Simulation summary

Q: What does r²SCAN give for the recoil ejection of WCl from the surface of clean W(110) + 10.6 Cl/nm² (COM kick to WCl along the outward normal, 10 W-W bonds to slab, group's W at depth 2.38 Å from topmost atom, A_cell = 0.85 nm², T = 0 K)?
A: The mean length of its W-W bonds to the surface before the kick is 2.90 Å, the d_W–Cl (intragroup, before kick) is 2.38 Å, the Σq_Bader of the group before the kick is -0.21 e, the Bader partial charge on the recoil tungsten atom before it is kicked is 0.35 e and the mean Bader charge on the bonded W neighbors before the kick is 0.22 e.